First-principles data

Si(110) with an overlayer of Pt | PBE | n-type SBH 0.703 eV | log₁₀(midgap DOS) 14.72 per eV and cm² | ideal work of adhesion 5.77 J/m^2 [experiment: Pt on Si: Schottky barrier for electrons 0.87 eV (n-type, approximate)]